Calculated properties

PBEsol ΔSCF on r²SCAN+rVV10 geometries gives a Cl atom (in ClH2Si; bonded to Si; accepting 2 H bonds from O) of reacted SiH2Cl2 (split into ClH2Si (on O) and Cl (with no bond to the surface)) on AlN(0001) with 0.75 ML OH and 0.25 ML H2O together capping every top Al atom (coverage = 1.00/nm2) (remark: its lab check passed, but had no case like this; the slab has an unscreened polarization field; the surface is metastable, as it has a lower form; the slab's own field lowers the top's lines by roughly 0.55 eV against the substrate's; other products may be lower) a BE(Cl 2p3/2) relative to E_vac of the surface prior to adsorption (single-line experimental calibration) of 204.35 eV.